DFT results

| Compound | Space group | Case | Theory | Remark | Result |
|---|---|---|---|---|---|
| β-Ga2O3 | C2/m | F on O's site next to Fe on Ga's site, charge 0, spin 2, on the O site with 3 Ga at a mean 1.91 Å and the Ga site with 6 O at a mean 2.00 Å, about C1 symmetry, nucleus: F with 2 Ga at 1.90 to 2.13 Å and 1 Fe at 2.26 Å, part of the defect, 2.26 Å from the atom with the most spin | DD-PBE0 on HSE06 geometries | - | isotropic part of the fluorine-19 hyperfine coupling 61.1 MHz; ¹⁹F dipolar hyperfine coupling T (A∥ = A_iso + 2T) 12.6 MHz; net spin within the atom's Voronoi cell 0.028 electrons |
| wurtzite GaN | P63mc | F on N's site next to P on N's site, charge +1, spin 1/2, about C1 symmetry, nucleus: F with 3 Ga at 1.99 to 2.29 Å, part of the defect, 2.53 Å from the atom with the most spin | r²SCAN on HSE06 geometries | this charge is never the stable one; in a test radical the isotropic part was over 25% off the all-electron value | isotropic part of the fluorine-19 hyperfine coupling 1044 MHz; ¹⁹F dipolar hyperfine coupling T (A∥ = A_iso + 2T) 104 MHz |